1. reaction Ir(Cp)* → Ir(cyclo[CCHCHCHCH])* + H* on Ir(100): harmonic transition-state theory on RPBE//rev-vdW-DF2 (remark: an adsorbate's ring lies on the surface, and has nearly left its metal) log10 of the reverse rate constant in s⁻¹ at 300 °C, per site at unit coverages 4.8
2. step NH$_{3}$* + F* → NH$_{2}$* + HF* on Ni$_{2}$Al$_{3}$(10$\bar{1}$1) with Al termination: harmonic transition-state theory on r²SCAN+rVV10//rev-vdW-DF2 (remark: the same calculation in rev-vdW-DF2 missed its lab check on barriers) log10 of the reverse rate constant in s⁻¹ at 300 °C, per site at unit coverages 9.6
3. reaction SiHCl3* → SiHCl2* + Cl* on Si-terminated tetragonal MoSi2(112) precovered with 3.6 (Cp) per nm², lateral cell area: 1.65 nm²: harmonic transition-state theory on optB88-vdW//rev-vdW-DF2 (remark: the same calculation in rev-vdW-DF2 missed its lab check on clean surfaces' barriers; the layer rearranges into a higher form than its reference, and a lower one may exist; the barrier may be too high, as the path starts above the reactants' lowest state; the search may have missed a lower arrangement of the layer; DFT didn't follow the whole path) log10 of the reverse rate constant in s⁻¹ at 300 °C, per site at unit coverages -2.7
4. SiH$_{2}$I$_{2}$* scission to SiHI$_{2}$* + H* over Ni-terminated δ-phase Ni$_{2}$Si (100) (lattice axes b < a < c) carrying 5.7 preadsorbed CO per nm², lateral cell area: 1.05 nm²: harmonic transition-state theory on rev-vdW-DF2 (remark: this method missed its lab check on clean surfaces' barriers; the layer rearranges into a higher form than its reference, and a lower one may exist; no saddle was found on the path) log10 of the reverse rate constant in s⁻¹ at 300 °C, per site at unit coverages 10.7, common logarithm of the reaction probability per surface collision from the gas phase at 300 °C, layer blocking not included 0.0
5. the reaction COH* → OH* + C* on Si-terminated HfSi(210) (axes b < c < a): harmonic transition-state theory on RPBE//rev-vdW-DF2 (remark: the surface itself rearranges) log10 of the reverse rate constant in s⁻¹ at 300 °C, per site at unit coverages -2.0
6. reaction Ru(EtCp)(dmpd)* + O* → Ru(CH3C(CH2)CHC(CH2)CH2)(EtCp)* + OH* on Ru(10-15), dmpd: 2,4-dimethylpentadienyl: harmonic transition-state theory on rev-vdW-DF2 (remark: this method missed its lab check on barriers; an adsorbate's ring lies on the surface, and has nearly left its metal; the barrier may be far too high, as the path may not begin at the reactant's lowest pose) log10 of the reverse rate constant in s⁻¹ at 300 °C, per site at unit coverages -10.2
7. the reaction Mo(CH2CHCH2)Cp(CO)2* + O* → MoCp(CO)2* + CH2CH(CH2)O* on Mo(321): harmonic transition-state theory on RPBE//rev-vdW-DF2 (remark: the path may rise further; the barrier may be far too high, as the path may not begin at the reactant's lowest pose; only an estimate, as no saddle converged) log10 of the reverse rate constant in s⁻¹ at 300 °C, per site at unit coverages 0.4
8. the reaction AlH(CH3)2I* → AlH(CH3)2* + I* on Al/Cu-terminated θ-CuAl2(101): harmonic transition-state theory on rev-vdW-DF2 (remark: this method missed its lab check on barriers; the barrier may be far too high, as the path may not begin at the reactant's lowest pose) log10 of the reverse rate constant in s⁻¹ at 300 °C, per site at unit coverages 9.1
9. surface reaction Si(CH$_{3}$)$_{3}$(N(C(CH$_{3}$)(NCH$_{3}$))(CH$_{3}$))(a) → Si(CH$_{3}$)$_{2}$(N(C(CH$_{3}$)(NCH$_{3}$))(CH$_{3}$))(a) + CH$_{3}$(a) on Co(0001): harmonic transition-state theory on RPBE//rev-vdW-DF2 log10 of the reverse rate constant in s⁻¹ at 300 °C, per site at unit coverages -4.9, log10 of the reactive uptake coefficient per gas-surface collision at T = 300 °C -29.4
10. ring opening of adsorbed cyclo[C(CH$_{3}$)(NCH$_{3}$)N(CH$_{3}$)Si] to SiN(C(CH$_{3}$)(NCH$_{3}$))(CH$_{3}$)* on Ni(111): harmonic transition-state theory on rev-vdW-DF2 (remark: this method missed its lab check on barriers; the saddle has no imaginary mode on a rigid slab) log₁₀ of the backward rate constant k$_{b}$ (s⁻¹) at 300 °C 7.4
11. the reaction Ni(iPr-amd)2* + H* → Ni(iPr-amd)* + HiPr-amd* on Ni/Si-terminated NiSi(010) (axes b < a < c), HiPr-amd: N,N'-diisopropylacetamidine, iPr-amd: N,N'-diisopropylacetamidinate: harmonic transition-state theory on optB88-vdW//rev-vdW-DF2 (remark: the same calculation in rev-vdW-DF2 missed its lab check on barriers; the barrier may be far too high, as the path may not begin at the reactant's lowest pose; only an estimate, as no saddle converged) log10 of the reverse rate constant in s⁻¹ at 300 °C, per site at unit coverages -15.7
12. the reaction SiH2I2* → SiH2I* + I* on Si-terminated TaSi2(10-12) precovered with 7.9 Br per nm², 1.53 nm² cell: harmonic transition-state theory on RPBE//rev-vdW-DF2 (remark: the surface itself rearranges; the layer rearranges into a higher form than its reference, and a lower one may exist; an adsorbed state may be short-lived; the layer has a lower arrangement that the search missed; may include a further rebuilding of the surface; only an estimate, as no saddle converged) log10 of the reverse rate constant in s⁻¹ at 300 °C, per site at unit coverages -3.5
13. scission of surface-bound Rh(CH$_{3}$)(PF$_{3}$)$_{2}$ into surface-bound Rh(PF$_{3}$)$_{2}$ and CH$_{3}$ on Rh(100): harmonic transition-state theory on rev-vdW-DF2 (remark: this method missed its lab check on barriers; a ligand is bound by another atom than usual; the barrier may be far too high, as the path may not begin at the reactant's lowest pose) log10 of the reverse rate constant in s⁻¹ at 300 °C, per site at unit coverages 9.3
14. SiH$_{3}$Cl(a) → SiH$_{2}$Cl(a) + H(a) on Si-terminated CoSi$_{2}$(111) predosed to a coverage of 5.4 Co atoms/nm², lateral cell area: 1.12 nm²: harmonic transition-state theory on RPBE//rev-vdW-DF2 (remark: DFT didn't follow the whole path) log10 of the reverse rate constant in s⁻¹ at 300 °C, per site at unit coverages 10.0, log10 of the reactive uptake coefficient per gas-surface collision at T = 300 °C 0.0
15. SiH$_{2}$I$_{2}$* dissociation to SiH$_{2}$I* and I* on N(CH$_{3}$)$_{2}$-precovered (3.7 nm⁻²), Si-terminated C54-TiSi$_{2}$(111), lateral cell area: 1.36 nm²: harmonic transition-state theory on r²SCAN+rVV10//rev-vdW-DF2 (remark: the same calculation in rev-vdW-DF2 missed its lab check on clean surfaces' barriers; the layer rearranges into a higher form than its reference, and a lower one may exist) log10 of the reverse rate constant in s⁻¹ at 300 °C, per site at unit coverages 2.2
16. formation of AlH(CH$_{3}$)* and CH$_{3}$* from AlH(CH$_{3}$)$_{2}$* on the Al/Rh-terminated (110) facet of RhAl already carrying 15.8 Rh adatoms per nm², lateral cell area: 1.01 nm²: harmonic transition-state theory on optB88-vdW//rev-vdW-DF2 (remark: the same calculation in rev-vdW-DF2 missed its lab check on clean surfaces' barriers; a bond is so stretched that an adsorbate may be little more than its pieces; a pose with a barely broken bond is lower; an adsorbed state may be short-lived; the barrier may be far too high, as the top wasn't joined to the reactant; no saddle, as the path falls straight to the products) log10 of the reverse rate constant in s⁻¹ at 300 °C, per site at unit coverages 6.3